1. Ba16Ti7SnSe32 (Cm): HSEsol bandgap calculated with spin–orbit coupling (SOC) 2.61 eV, D_calc 5.02 g/cc, energy above the convex hull of competing phases 2 meV atom⁻¹
2. Ga27As25N2 (P1): HSE06 bandgap calculated with spin–orbit coupling (SOC) 0.78 eV
3. Zn12Mo11SeO48 (C2): r²SCANh bandgap calculated with spin–orbit coupling (SOC) 3.33 eV, D_calc 5.77 g/cc, energy above the convex hull of competing phases 17 meV atom⁻¹
4. Y12Bi3NbO28 (C2/m): r²SCANh bandgap calculated with spin–orbit coupling (SOC) 3.17 eV, D_calc 6.22 g/cc, energy above the convex hull of competing phases 10 meV atom⁻¹
5. Sr23MgSn4O32 (Cmmm): r²SCANh bandgap calculated with spin–orbit coupling (SOC) 3.75 eV, D_calc 4.93 g/cc, energy above the convex hull of competing phases 57 meV atom⁻¹
6. SrMg8Cd23Se32 (P-42m): HSEsol bandgap calculated with spin–orbit coupling (SOC) 1.85 eV, D_calc 5.04 g/cc, energy above the convex hull of competing phases 26 meV atom⁻¹
7. ZrCd8Sn3Ge4P16 (I-4): r²SCANh bandgap calculated with spin–orbit coupling (SOC) 1.74 eV, D_calc 4.64 g/cc, energy above the convex hull of competing phases 50 meV atom⁻¹
8. Mg32Nb15AsO72 (P3): HSE06 bandgap calculated with spin–orbit coupling (SOC) 5.26 eV
9. Pb8Zr4Ti3SiO24 (I4mm): r²SCANh bandgap calculated with spin–orbit coupling (SOC) 3.19 eV, D_calc 8.20 g/cc, energy above the convex hull of competing phases 73 meV atom⁻¹
10. Bi8Cd16Sb7AsO48 (R3): r²SCANh bandgap calculated with spin–orbit coupling (SOC) 3.03 eV, D_calc 7.90 g/cc
11. CdZn7(O2)8 (R-3): r²SCANh bandgap calculated with spin–orbit coupling (SOC) 3.88 eV, D_calc 5.78 g/cc, energy above the convex hull of competing phases 232 meV atom⁻¹
12. Be8GeSi7As4P12 (P1): HSE06 bandgap calculated with spin–orbit coupling (SOC) 1.61 eV, D_calc 3.05 g/cc, energy above the convex hull of competing phases 11 meV atom⁻¹